Computed values

According to PBEsol+SOC, W substituting for Si in ZrSiO4 in I41/amd (1 in 6) has a net spin moment of the cell of 1.984 μB, a largest spin moment on one atom of 1.229 μB and a largest orbital moment on one atom, in size of 0.494 μB.
At the DFT (LDA) level, a neutral Sr antisite on the K site (site 1 of 2) in K2SrSnCl6 in R3 (30 atoms per supercell) shows a net spin moment of the cell of 1 μB and a largest spin moment on one atom of 0.255 μB.
According to DFT (r2SCAN), S replacing Cl (4-fold site) in RbAuCl4 in C2/c (1/24 substitution) has a net spin moment of the cell of 1 μB and a largest spin moment on one atom of 0.606 μB.
At the DFT-PBEsol level, Sn replacing Mn in Li2MnBr5 in Cm (1/4 substitution) (remark: doubtful: the moment doesn't fit the electron count, so bands are partly filled on this k-mesh) shows a net spin moment of the cell of 3.986 μB and a largest spin moment on one atom of 3.745 μB.
At the DFT-PBEsol level, Co replacing Zn (site 1 of 2) in α-Zn3V2O8 (1/6 substitution) shows a net spin moment of the cell of 3 μB and a largest spin moment on one atom of 2.447 μB.
According to r²SCAN+D3(BJ)-ATM, Mg substituting for Si in beta-Sr2SiO4 in P21/c (1 in 4) has a net spin moment of the cell of 2 μB and a largest spin moment on one atom of 0.608 μB.
According to DFT (r2SCAN), Y substituting for Zr in ZrTiO4 in P2/c (1 in 4) has a net spin moment of the cell of 0.999 μB and a largest spin moment on one atom of 0.110 μB.
At the DFT (r2SCAN) level, a neutral La vacancy (site 1 of 4) in La4Y2O9 in Cm (30-atom cell) shows a net spin moment of the cell of 3 μB and a largest spin moment on one atom of 0.691 μB.
At the rev-vdW-DF2 level, Bi substituting for Te (site 3 of 3) in W2Mo2S5Te3 in P3m1 (1 in 9) (remark: doubtful: the moment doesn't fit the electron count, so bands are partly filled on this k-mesh) shows a net spin moment of the cell of 0.527 μB and a largest spin moment on one atom of 0.092 μB.
According to HISS, Te replacing Sb (site 2 of 2) in Rb3KAg2Sb2 in Pm (1/8 substitution) (remark: doubtful) has a net spin moment of the cell of 1 μB.
At the DFT-PBEsol level, a neutral native Cl interstitial in Cs2SeF2Cl4 in I4/mmm (36 atoms per supercell) shows a net spin moment of the cell of 1 μB and a largest spin moment on one atom of 0.471 μB.
According to DFT (r2SCAN), Fe substituting for Ge in NiIn2GeO6 in R3 (1 in 4) has a net spin moment of the cell of 12 μB and a largest spin moment on one atom of 3.741 μB.
According to r²SCAN+D3(BJ)-ATM, Nb replacing Ti in ZrTiSi2O8 in Cm (1/4 substitution) has a net spin moment of the cell of 1 μB and a largest spin moment on one atom of 0.468 μB.
According to TASK, Cr replacing Li (3-fold site) in anticotunnite Li2O (1/32 substitution) has a net spin moment of the cell of 5 μB and a largest spin moment on one atom of 4.506 μB.
According to hybrid DFT (HSE06), a neutral native Ni interstitial in NiSO4 in Cmcm (36 atoms per supercell) (remark: not the ground state) has a net spin moment of the cell of 12 μB.
According to BEEF-vdW, Sn replacing P in RbAlPH in P63mc (1/18 substitution) has a net spin moment of the cell of 1.002 μB and a largest spin moment on one atom of 0.300 μB.
According to rMS-RPBEl, a neutral As-site vacancy (site 4 of 4) in Al7P3As4 in R3m (42 atoms per supercell) (remark: doubtful) has a net spin moment of the cell of 0.111 μB and a largest spin moment on one atom of 0.006 μB.
According to HISS, Si replacing As in Ga7AlP6As2 in Cmm2 (1/4 substitution) (remark: doubtful) has a net spin moment of the cell of 1 μB.
According to DFT (r2SCAN), a neutral Mg vacancy (site 3 of 3) in Mg3S2Se in Cc (48-atom cell) has a net spin moment of the cell of 2 μB and a largest spin moment on one atom of 0.489 μB.
At the DFT (r2SCAN) level, Si replacing Te in wurtzite MgTe in P63mc (1/18 substitution) shows a net spin moment of the cell of 2 μB and a largest spin moment on one atom of 0.754 μB.
According to N12, a neutral In vacancy in Ba2LuInSe5 in P21 (36-atom cell) has a net spin moment of the cell of 1.001 μB and a largest spin moment on one atom of 0.299 μB.
At the DFT (r2SCAN) level, a neutral In-site vacancy (site 2 of 5) in ordered In0.625Al0.375As in Pm (32 atoms per supercell) (remark: doubtful) shows a net spin moment of the cell of 0.953 μB.
According to mBEEF, a neutral H vacancy in LiF2H in R-3m (32-atom cell) has a net spin moment of the cell of 1 μB and a largest spin moment on one atom of 0.465 μB.
According to DFT-PBEsol, F replacing Cl in K2MnCl6 in Fm-3m (1/24 substitution) has a net spin moment of the cell of 12 μB.
At the BEEF-vdW level, Hf substituting for Nb in KNbO3 in Fd-3m (1 in 8) shows a net spin moment of the cell of 0.998 μB and a largest spin moment on one atom of 0.055 μB.
According to DFT (r2SCAN), P replacing O in rh-In2O3 (1/18 substitution) has a net spin moment of the cell of 1 μB and a largest spin moment on one atom of 0.525 μB.
According to DFT-PBEsol, a neutral N-site vacancy (site 4 of 5) in GaAl5N5P in Cm (36 atoms per supercell) has a net spin moment of the cell of 0.924 μB and a largest spin moment on one atom of 0.046 μB.
According to DFT-PBEsol, a neutral La-on-K antisite in KLaFe2O6 in P4/mmm (40-atom cell) (remark: doubtful) has a net spin moment of the cell of 26.09 μB.
According to DFT (r2SCAN), Sr replacing Na in NaBC in P63/mmc (12.5% Sr-doped) (remark: doubtful: the moment doesn't fit the electron count, so bands are partly filled on this k-mesh) has a net spin moment of the cell of 0.787 μB and a largest spin moment on one atom of 0.094 μB.
At the DFT-PBEsol level, a neutral F interstitial in KCrC4H4O10 in C2/m (40-atom cell) shows a net spin moment of the cell of 5 μB and a largest spin moment on one atom of 2.466 μB.
At the DFT (r2SCAN) level, P substituting for Se in AgAlSSe in I212121 (1 in 8) shows a net spin moment of the cell of 1 μB and a largest spin moment on one atom of 0.294 μB.
At the DFT (r2SCAN) level, a neutral Sb vacancy (site 1 of 3) in B6P2AsSb3 in P3m1 (48-atom cell) shows a net spin moment of the cell of 1 μB and a largest spin moment on one atom of 0.388 μB.